Hf₁₂N₁₃ in R-3
functional: r2SCAN
bulk modulus: 265 GPa

Co₄La₃Si₂B₂Br in Amm2
functional: PBEsol
density: 6.54 g/cm³
energy above competing phases: 39 meV/atom
states at Fermi level: 0.57 per eV per atom